When Al<sub>4</sub>P<sub>3</sub>As in No. 38 (constrained to the Ga<sub>4</sub>P<sub>3</sub>As lattice) is calculated with r²SCAN, the CBM effective mass is 0.30 m0.

When hexagonal perovskite CsMgCl<sub>3</sub> (uniaxial strain ε = -0.75% along [0001]) is calculated with GGA-PBE, the hole conductivity effective mass (directional harmonic mean) is 2.311 m0, the energy difference ΔE with respect to the unstrained lattice is 0.339 meV atom⁻¹ and the σ<sub>uniaxial</sub> (tensile > 0) is -0.372 GPa.

We ran r²SCAN on TiSiO<sub>4</sub> in No. 113 and found that its calculated band gap is 2.0 eV.

We ran GW (G₀W₀@PBE) on Na<sub>3</sub>CaYSe<sub>4</sub> in No. 215 and found that its calculated band gap is 3.9 eV.

We ran vdW-DF-cx on MnWCoNi in Fmmm (-0.75% biaxial strain in the (001) plane) (remark: doubtful: it includes the strain energy of another functional's geometry) and found that its energy difference ΔE with respect to the unstrained lattice is 10.69 meV atom⁻¹.

Experiment gives BaTiO3 (Pm-3m) a Young's modulus of 120 GPa (cubic, ceramic, above Tc). Experiment gives BaTiO3 (P4mm) a shear modulus of 38 GPa (ceramic, 298 K, about 99% dense, ultrasonic), a Poisson's ratio of 0.325 (298 K) and a longitudinal speed of sound of 5.3 km/s (piezoelectric transducer material). When cubic BaTiO<sub>3</sub> in No. 221 is calculated with GGA-PBEsol, the modulus of rigidity (Hill average) is 116.5 GPa, the aggregate Young's modulus Y (VRH) is 287.1 GPa, the energy relative to the Pm phase is 3.65 meV atom⁻¹, the ν<sub>VRH</sub> is 0.233 and the polycrystalline longitudinal elastic wave velocity v<sub>l</sub> is 7.356 km/s.

Measurements on AlN (P63mc) find a transverse speed of sound of 6360 m/s and a Debye temperature of 1150 K (298 K). When AlN in No. 225 is calculated with GGA-PBEsol, the polycrystalline shear wave velocity is 7.612 km/s and the elastic Debye temperature θ<sub>D</sub> is 1227 K.

When Hg<sub>6</sub>STe<sub>5</sub> in No. 8 is calculated with PET-OMat-S (machine-learned potential), the bulk modulus K is 34 GPa.

We ran EAM (force field) on TiTa in No. 65 ((001) in-plane biaxial strain of +1%) and found that its min. optical phonon freq. at Γ (imag. as negative) is 74.11 1/cm.

When In3PAs2 in P63mc is calculated with GFN1-xTB (tight binding), the V/N is 28 Å³/atom.

When Fe<sub>3</sub>Co<sub>3</sub>Mg<sub>2</sub>C<sub>2</sub> in No. 99 (constrained to the Fe<sub>3</sub>Co<sub>3</sub>Zn<sub>2</sub>C<sub>2</sub> lattice) is calculated with r²SCAN, the calculated band gap is 0.0 eV.

When Nb3Co8NiGa4 in Pm-3m is calculated with GGA-PBE, the E<sub>form</sub> is -0.2 eV atom⁻¹.

We ran r²SCAN on AuAg<sub>2</sub>Bi<sub>2</sub> in No. 64 and found that its cell length a is 10.84 angstrom, its lattice constant b is 8.752 angstrom, its length of lattice vector c is 4.967 angstrom, its ρ is 11.71 g/cm³, its ⟨d<sub>NN</sub>⟩ is 2.927 angstrom and its minimum first-shell coordination distance d<sub>min</sub> of Ag is 2.862 angstrom.

We ran GGA-PBEsol on Na2TaNbO6 in P4/mmm (-4.5% biaxial strain in the (001) plane) and found that its energy difference ΔE with respect to the unstrained lattice is 91.40 meV atom⁻¹ and its avg. in-plane stress (+ = tension) is -29.23 GPa.

We ran SevenNet-0 (machine-learned potential) on RbNaNiF<sub>4</sub> in No. 107 and found that its V/N is 16 Å³/atom.

When CaAl2Si2 in P-3m1 (on the lattice of SrAl2Si2) is calculated with LDA, the average DOS within approximately ±0.2 eV of the Fermi level is 0.124 states/eV per atom.